DFT results

r2SCAN+D3(BJ) gives a 2D form of Bi3SbTe6 [Pm] (thickness 1 layer) an EA of 4.27 eV. r2SCAN gives the (11-20) surface plane of Al2PAs [R3m] (d_slab = 11.8 Å) an EA of 4.39 eV.